Simulation summary

At the MS2 level, a sheet of Ta3SeS5 (remark: doubtful) shows a work function φ of 5.0 eV. According to DFT (r2SCAN), a freestanding sheet of NbS2 (niobium disulfide) has a work function φ of 6.2 eV. At the vdW-DF2 level, a freestanding sheet of titanium rhenium selenide (TiReSe4) shows a work function φ of 5.8 eV. According to DFT (PBEsol), a freestanding sheet of NiSe (nickel selenide) has a work function φ of 4.9 eV. At the vdW-DF-C09 level, a freestanding sheet of molybdenum tin telluride (Mo3SnTe8) (remark: doubtful) shows a work function φ of 4.6 eV. At the DFT (PBE) level, a sheet of WZrS4 shows a work function φ of 6.0 eV. At the DFT (r2SCAN) level, a sheet of Re3Se5S (remark: doubtful) shows a work function φ of 4.8 eV. According to DFT (PBE), a freestanding sheet of tantalum tin selenide (TaSnSe4) (uniaxial ε = +1.5% along the shortest lattice translation) has a work function φ of 5.2 eV. According to DFT (PBE), a freestanding sheet of niobium tungsten oxide (NbW3O8) has a work function φ of 7.3 eV. At the DFT (PBE) level, a freestanding sheet of WTe2 (tungsten ditelluride) shows a work function φ of 4.3 eV. At the DFT (PBE) level, a freestanding sheet of ordered TiTe1.5S0.5 (remark: doubtful) shows a work function φ of 5.0 eV. At the DFT (PBE) level, a sheet of TaSe2 shows a work function φ of 5.4 eV. According to r2SCAN+rVV10, a freestanding sheet of tantalum molybdenum sulfide (TaMoS4) has a work function φ of 6.1 eV. At the DFT (LDA) level, a freestanding sheet of In2Te3 (indium(III) telluride) shows a work function φ of 5.5 eV. According to HSEsol, a freestanding sheet of AuGaSSe (using the InGaSSe cell parameters) (remark: doubtful: this k-mesh is coarse for a metal) has a work function φ of 5.6 eV. According to DFT (PBEsol), a freestanding sheet of AsNbS4 (remark: doubtful) has a work function φ of 5.8 eV. According to hybrid DFT (HSE06), a sheet of ZrSnTe4 (remark: doubtful: this k-mesh is coarse for a metal) has a work function φ of 5.5 eV. According to DFT (PBE), a freestanding sheet of HfTiS2Se2 (biaxially strained in plane by +1%) has a work function φ of 5.5 eV. According to DFT (PBE), a sheet of Hf3SnSe4Te4 (remark: doubtful) has a work function φ of 5.2 eV. At the DFT (PBE) level, a freestanding sheet of tin zirconium tantalum selenide (SnZrTaSe6) shows a work function φ of 5.5 eV. According to DFT (PBEsol), a freestanding sheet of ReMoSe3S (remark: doubtful) has a work function φ of 4.4 eV. At the PW91 level, a sheet of Ge2P2Te (+1.2% biaxial strain in its plane) shows a work function φ of 5.1 eV. According to DFT (LDA), a sheet of FeS has a work function φ of 5.1 eV. According to hybrid DFT (HSE06), a freestanding sheet of VPBr (biaxially strained in plane by +1%) (remark: doubtful: this k-mesh is coarse for a metal) has a work function φ of 4.4 eV.